- ordered Ba$_{0.5}$Sr$_{0.25}$Ca$_{0.25}$O (P4/mmm): PBEsol Debye temperature Θ$_{D}$ from the average sound velocity 376.2 K
- Pb$_{3}$S$_{2}$Se (P2$_{1}$/m): PBEsol Debye temperature Θ$_{D}$ from the average sound velocity 221.9 K